Simulation summary

GaIn2LuO6 in R3, neutral Ga vacancy, 40 atoms/cell
functional: PBE
total spin moment ms of the cell: 3 Bohr magnetons
largest atomic spin magnetic moment: 0.347 Bohr magnetons

ferric oxychloride (FeOCl) in P2/c, Se substitutional on Cl, 1 of 12 replaced
functional: rVV10
total spin moment ms of the cell: 0.981 Bohr magnetons
largest atomic spin magnetic moment: 3.400 Bohr magnetons

MoWSe2Te2 in P3m1, Bi substitutional on Te (next to 3 W), 1 of 8 replaced
functional: vdW-DF-cx
remark: doubtful
total spin moment ms of the cell: 0.146 Bohr magnetons
largest atomic spin magnetic moment: 0.023 Bohr magnetons

NASICON-type Sn2RbP3O12, In substitutional on Sn (site 2 of 2), 1 of 4 replaced
functional: MS2
total spin moment ms of the cell: 1 Bohr magnetons
largest atomic spin magnetic moment: 0.048 Bohr magnetons

Al3InPAs3 in Pm, neutral Al-on-P antisite defect, 32 atoms/cell
functional: PBEsol
remark: doubtful: the moment doesn't fit the electron count, so bands are partly filled on this k-mesh
total spin moment ms of the cell: 1.879 Bohr magnetons
largest atomic spin magnetic moment: 0.134 Bohr magnetons

6H-zinc(II) sulfide, neutral Zn vacancy (site 3 of 3), 36 atoms/cell
functional: WC
remark: doubtful
total spin moment ms of the cell: 0.157 Bohr magnetons
largest atomic spin magnetic moment: 0.041 Bohr magnetons

BeK4PAs in R3m, neutral P-on-Be antisite defect, 28 atoms/cell
functional: PBE
remark: doubtful
total spin moment ms of the cell: 1 Bohr magnetons

Mg3ZnO4 in Pm-3m, In substituting for Zn, 1 in 4
functional: PBE
remark: doubtful
total spin moment ms of the cell: 0.341 Bohr magnetons
largest atomic spin magnetic moment: 0.071 Bohr magnetons

Mo2SSe3 in P3m1, Sc substitutional on Mo (next to 6 Se), 1 of 8 replaced
functional: PBE0
remark: doubtful
total spin moment ms of the cell: 1 Bohr magnetons

vanadium diselenide (VSe2), Nb substitutional on vanadium in a sheet, biaxial strain ε∥ = +1.5%, Nb doping level 25%
functional: PBE
remark: not the ground state; doubtful
total spin moment ms of the cell: 2.429 Bohr magnetons
largest atomic spin magnetic moment: 1.005 Bohr magnetons

AlGaP2 in P3m1, Sn substitutional on P (next to 3 Al and 1 Ga), 1 of 18 replaced
functional: PBEsol
remark: doubtful: the moment doesn't fit the electron count, so bands are partly filled on this k-mesh
total spin moment ms of the cell: 0.760 Bohr magnetons
largest atomic spin magnetic moment: 0.160 Bohr magnetons

SnGeSi4N8 in R3m, neutral N vacancy (next to 1 Ge and 3 Si), 28 atoms/cell
functional: PBE
remark: doubtful
total spin moment ms of the cell: 0.136 Bohr magnetons
largest atomic spin magnetic moment: 0.013 Bohr magnetons

IrK4O4 in I4/m, neutral Ir interstitial, 36 atoms/cell
functional: LDA
total spin moment ms of the cell: 9 Bohr magnetons
largest atomic spin magnetic moment: 1.508 Bohr magnetons

AlInN2 in P3m1, neutral N vacancy (next to 3 Al and 1 In), 36 atoms/cell
functional: PBEsol
remark: doubtful
total spin moment ms of the cell: 0.389 Bohr magnetons
largest atomic spin magnetic moment: 0.011 Bohr magnetons

Al2GaPAs2 in Imm2, neutral As vacancy, 30 atoms/cell
functional: PBE
remark: doubtful: the moment doesn't fit the electron count, so bands are partly filled on this k-mesh
total spin moment ms of the cell: 0.777 Bohr magnetons
largest atomic spin magnetic moment: 0.138 Bohr magnetons

GeSi3O8 in Cmmm, P substitutional on O (site 1 of 3), 1 of 16 replaced
functional: mBJ
total spin moment ms of the cell: 1 Bohr magnetons
largest atomic spin magnetic moment: 0.530 Bohr magnetons